* monoclinic Ca4RhBi in C2/c, no. 15: DFT (r2SCAN) worst-axis ρ_0λ 78.4 ×10⁻¹⁶ Ω m², degree of transport spin polarisation 25 %
* orthorhombic LaScPd4 in Cmcm, no. 63: DFT (r2SCAN) worst-axis ρ_0λ 37.4 ×10⁻¹⁶ Ω m²
* TmMo6S8 in R-3: DFT (r2SCAN) worst-axis ρ_0λ 101 ×10⁻¹⁶ Ω m²
* orthorhombic Nd2Pd3Ge5 in Ibam, no. 72: DFT (r2SCAN) worst-axis ρ_0λ 42.5 ×10⁻¹⁶ Ω m²
* MgHf2Co3 in P4/mmm: DFT (r2SCAN) worst-axis ρ_0λ 56.7 ×10⁻¹⁶ Ω m²
* orthorhombic CrCoB3 in Cmcm, no. 63: DFT (r2SCAN) worst-axis ρ_0λ 22.4 ×10⁻¹⁶ Ω m²
* monoclinic Ag7Zn4Al in C2/m, no. 12: DFT (r2SCAN) worst-axis ρ_0λ 10.6 ×10⁻¹⁶ Ω m²
* monoclinic VNiPt3 in C2/c, no. 15: DFT (r2SCAN) worst-axis ρ_0λ 22.9 ×10⁻¹⁶ Ω m²
* hexagonal Sc2GeTe in P63/mmc, no. 194: DFT (r2SCAN) worst-axis ρ_0λ 81.2 ×10⁻¹⁶ Ω m²
* Ag6SnBi in Pmm2: DFT (r2SCAN) worst-axis ρ_0λ 20.6 ×10⁻¹⁶ Ω m²
* PdPtSb2 in P-3m1: DFT (r2SCAN) worst-axis ρ_0λ 12.0 ×10⁻¹⁶ Ω m²
* TmOs2Si2 in I4/mmm: DFT (r2SCAN) worst-axis ρ_0λ 13.6 ×10⁻¹⁶ Ω m²
* Sc5Pd4Pt in P4/mmm: DFT (r2SCAN) worst-axis ρ_0λ 10.4 ×10⁻¹⁶ Ω m²
* orthorhombic CeYPt2 in Amm2, no. 38: DFT (r2SCAN) worst-axis ρ_0λ 22.8 ×10⁻¹⁶ Ω m²
* Rb6Au4F in P4/mnc: DFT (r2SCAN) worst-axis ρ_0λ 90.3 ×10⁻¹⁶ Ω m²
* Y4Se3 in R-3m: r2SCAN+rVV10 worst-axis ρ_0λ 53.6 ×10⁻¹⁶ Ω m²
* Ti2Si3 in Fmmm: DFT (r2SCAN) worst-axis ρ_0λ 43.6 ×10⁻¹⁶ Ω m²
* orthorhombic La2Au3Zn in Fmmm, no. 69: DFT (r2SCAN) worst-axis ρ_0λ 16.8 ×10⁻¹⁶ Ω m²
* orthorhombic Ca2AgAu in Pmc21, no. 26: DFT (r2SCAN) worst-axis ρ_0λ 25.2 ×10⁻¹⁶ Ω m²
* Mg2Pt3Cu in Cmmm: DFT (r2SCAN) worst-axis ρ_0λ 13.0 ×10⁻¹⁶ Ω m²
* hexagonal Zr3Cu2Zn3 in P-62m, no. 189: DFT (r2SCAN) worst-axis ρ_0λ 35.0 ×10⁻¹⁶ Ω m²
* tetragonal Mn2CoRu in P4/mmm, no. 123: DFT (r2SCAN) worst-axis ρ_0λ 14.5 ×10⁻¹⁶ Ω m², degree of transport spin polarisation 34 %
* GdMn4Al8 in I4/mmm: DFT (r2SCAN) worst-axis ρ_0λ 18.3 ×10⁻¹⁶ Ω m², degree of transport spin polarisation 27 %
* BaCaLa2Se4 in P2/m: r2SCAN+rVV10 worst-axis ρ_0λ 25.2 ×10⁻¹⁶ Ω m²